Simulation summary

Ba₄SbTe₂I [Cmme]
functional: HSE
average volume per atom: 44.4 Å³ per atom

Sn2MgO3 [Pmn21]
functional: r2SCAN+D3(BJ)
electron effective mass: 0.41 mₑ

Sn₃Sb₄ [P4̄3m], P = 2 GPa
functional: r²SCAN
average volume per atom: 33.1 Å³ per atom

LiN₃ [R3̄m], +3.38% shear, axes [0001] and [11̄00]
functional: r²SCAN
strain energy: -0.677 meV/atom
τ_shear: -0.505 GPa

NaSnF2Br [P21/m], on the lattice of NaSnF2Cl
functional: DFT-LDA
electron effective mass: 0.69 mₑ

Bi₂PbS₄ [R3̄m]
functional: DFT-LDA
E_f: -0.57 eV atom⁻¹

SnCoTe [P2₁/c], in the RhSnTe lattice
functional: r²SCAN
median of the optical transition energies: 1.726 eV

RbScSSe [R3m]
functional: DD-PBE0
calculated direct band gap: 3.332 eV

Mn2Rh5Cu [I4/mmm]
functional: mBEEF
remark: not the ground state
density of electronic states g(E) within roughly 0.4 eV on either side of the Fermi level: 1.026 states/eV per atom
spin polarisation in the vicinity of the Fermi level: -6.72 %
largest local magnetic moment (spin contribution): 3.711 Bohr magnetons

YSc4InN6 [P2/m]
functional: GGA-PBEsol
E_f: -1.65 eV atom⁻¹

LiSrP [P6₃/mmc]
functional: SCAN+rVV10
average volume per atom: 21.9 Å³ per atom

chalcopyrite GaAgSe₂, +3.38% shear, axes [001] and [110]
functional: GGA-PBEsol
remark: doubtful: two programs disagree under PBEsol
imaginary part of the refractive index at 589 nm: 1.057

Zr₂Pt₂O [P4/mmm]
functional: GGA-PBEsol
second-order elastic constant C33: 323.8 GPa
second-order elastic constant C44: 57.60 GPa
Poisson's ratio (Voigt–Reuss–Hill average): 0.369
v_L (polycrystal): 4.689 km/s
polycrystalline transverse sound velocity: 2.137 km/s
θ_D from the mean sound velocity: 287.2 K

Co₂PbF₆ [P3̄1m]
functional: MS-PBEl
total magnetic moment per atom: 0.67 μB/atom

Cu₂PtMn [P4/mmm]
functional: HISS
calculated bandgap: 0.00 eV

CoFeMn₂ [Imm2]
functional: r²SCAN
remark: doubtful
E_f: -0.02 eV atom⁻¹